Formula & Case & Functional & Remark & ZPE contribution to E_coads of both molecules before reaction [eV] \\
\hline
α-cristobalite SiO2 cut along the (101) plane and hydroxylated to 4.9 Q³ Si–OH groups per nm² & etch step (*NH)(*O)2SiF + HF(g) + NH3(g) → (*NH)(*O)SiF2 + *OH + NH3(g) (HF breaking the Si-O back bond, with NH3 as the proton's relay; NH in place of one of the site's O neighbours), 1.63 nm² supercell & r²SCAN+rVV10 & a proton is already shared or passed in the adsorbed state & 0.20 \\